Calculated properties

Calculations on an O atom (bonded to 1 In and 2 Ga; 3.23 Å from the defect) at an O vacancy (charge +2; the missing O was bonded to 3 In; nearest metals In at 2.4 Å, In at 2.6 Å, In at 2.8 Å, In at 2.8 Å and Ga at 2.9 Å) in amorphous In-Ga mixed oxide with a molar In-to-Ga ratio of 3:1 with LAK on r²SCAN geometries (remark: such values missed their lab check; a learned potential made the glass) yield a ¹⁷O quadrupole coupling constant (C_Q) of 5.78 MHz.

With HISS, we obtain for F on O's site in amorphous In-Ga-Zn oxide (In:Ga:Zn = 1:1:2) (at an O site originally bonded to Ga at 1.80 Å, Ga at 1.88 Å, Zn at 1.96 Å) (remark: a learned potential made the glass; not checked against measurements; one site in one model) a Fermi level, counted upwards from the conduction band minimum, at which the ion takes two electrons and parts into a neutral O vacancy and a distant ion (charge +1) of -0.02 eV.

With HSE06-D3(BJ)//r²SCAN+rVV10, we obtain for the reaction O-H* + Hf(NMe2)4 → O-Hf(NMe2)3* + HNMe2 (first ligand exchange) on hydroxylated rutile SnO2(110) with 4.7 terminal OH and 4.7 bridging OH per nm² (1.29 nm² simulation cell) (remark: r2SCAN+rVV10 missed its lab check on barriers; charge probably enters the slab's conduction band, so it's sensitive to the k-mesh and method; no saddle was found; sensitive to the slab's thickness) an overall energy barrier including desorption (largest rise from any state to a later one) of 0.33 eV.

Calculations on the first transition state in the aqueous cleavage of the In-N bond of In(OH)2(H2O)-NHIn(OH)2(H2O) (a cluster model of InN) by H3PO4 (3 further explicit waters, etchant at 1 mol/L, a path on which the metal first binds the new group; at this point: In-O forms) with ωB97M-V/SMD//B3LYP-D4 yield a forming-bond In–O Wiberg index of 0.11.

Calculations on one Ru adatom on monolayer WS2 stretched biaxially by 3% with GGA-PBEsol (remark: the same calculation in r2SCAN+rVV10 missed its lab check on metal adatoms) yield an E_b of the adatom relative to the free atom (negative = bound) of -3.583 eV.

With harmonic transition-state theory on r²SCAN+rVV10//rev-vdW-DF2, we obtain for the reaction SiH2I2* → SiHI2* + H* on Si-terminated TaSi2(10-12) precovered with 11.8 Si per nm² (1.53 nm² cell) (remark: the same calculation in rev-vdW-DF2 missed its lab check on clean surfaces' barriers) a lg(k_fwd/s⁻¹) at 200 °C of 8.5, a lg(k_fwd/s⁻¹) at 300 °C of 9.1, a lg(k_fwd/s⁻¹) at 400 °C of 9.6, a log10 of the reverse rate constant in s⁻¹ at 300 °C, per site at unit coverages of -2.1 and a log10 of the reaction probability per incident gas molecule at 300 °C of -2.1.

Calculations on the O recoil in IGZO (layered Ga/Zn-ordered structure (b < a < c), PKA bonded to 1 Ga and 3 In, 182-atom supercell at 0 K, recoil along [1 -0.25 -0.31], 65° from aiming at a bonded neighbour, passing 0.7 Å from the O atom 4.5 Å ahead, one trajectory after a 13.1 eV recoil) with r²SCAN molecular dynamics (remark: may be off, as a trajectory didn't conserve energy well) yield an E_kin of the PKA at 314.15 fs of 0.31 eV.

Calculations on the reaction AlCpI* → AlI* + (Cp)* on Al-terminated NiAl(100) with optB88-vdW//rev-vdW-DF2 (remark: this method puts whole depositions too far uphill; an adsorbate's ring lies on the surface, and has nearly left its metal) yield a reaction energy for separately adsorbed reactants and products of -0.73 eV.

With r²SCAN+rVV10, we obtain for the band of the O-H stretch of weakly hydrogen-bonded OH bonded to Si (the higher in wavenumber of 2 such; one mode per cell) at the reacting site after the step O-H* + BCl3 → O-BCl2* + HCl on (101) surface of α-cristobalite SiO2 with 4.9 Q³ silanols/nm² (slab model with a cell area of 1.6 nm²) (remark: the product may have lower forms) a mean bond distance of the stretching bonds of 0.965 Å, a Cartesian harmonic force constant k coupling the two atoms along their bond of 48.7 eV/Å² and a d(H···O) of 2.44 Å.

With r²SCAN+rVV10//rev-vdW-DF2, we obtain for MoO2Br2 adsorbed on Si-terminated Mo3Si(110) precovered with 7.4 Cl per nm² (1.35 nm² cell) (remark: the same calculation in rev-vdW-DF2 missed its lab check on clean surfaces; the layer rearranges into a higher form than its reference, and a lower one may exist) an energy of adsorption (negative = exothermic) of -1.49 eV.

Calculations on gaseous Ti(SiMe3)(OMe)3⁺ (doublet, rearranged, cation of: trimethoxo(trimethylsilyl)titanium) with ωB97X-D3(BJ) yield a Ti partial atomic charge (Hirshfeld) of 0.60 e and a Hirshfeld spin population ρ_spin(Ti) of 0.93.

Calculations on free-standing single layer of 1T-PtS2 with one adsorbed palladium atom with r²SCAN+rVV10 yield a thermodynamically stable charge state with the Fermi level at mid-gap of 0.00 e.

Calculations on Cl diffusion along the Σ13 (431)[-111] symmetric tilt grain boundary in fcc Cu with r²SCAN (remark: this method missed its lab check) yield an energy of the segregated solute minus that at its most stable site in bulk Cu of -1.25 eV.

Calculations on the gas-phase dissociative electron attachment e⁻ + V(NtBu)I3 → VI3 + NtBu⁻ with B2GP-PLYP-D3(BJ)//ωB97X-D3(BJ) (remark: not checked against measurements; the double hybrid and the other functionals disagree; an electronic state is unsure) yield a thermochemical onset at 0 K of 5.56 eV.

Calculations on CHOH adsorbed on Si-terminated HfSi(210) (axes b < c < a) with optB88-vdW//rev-vdW-DF2 (remark: the same calculation in rev-vdW-DF2 missed its lab check) yield an E_form (ref. CH4(g), H2O(g), H2(g)) of 1.11 eV.

Calculations on the aqueous cleavage of the Si-O bond of SiF-O at a bridgehead of the cage Si(OSiH2O)3SiH (a cluster model of SiO2) by HF with H3O⁺ (3 further explicit waters, etchant at 1 mol/L, its parts already together, associative path) with PBE0-D3(BJ)/SMD//B3LYP-D4 (remark: this method missed its lab check; in ωB97M-V/SMD it lies below a neighboring minimum, so is no barrier from that side) yield a ΔG of TS2 vs. separated reactants (H transfer, 25 °C) of 53.2 kJ mol⁻¹ and a ΔG(separated reactants → Si-O cleavage TS3) at 25 °C of 55.0 kJ mol⁻¹.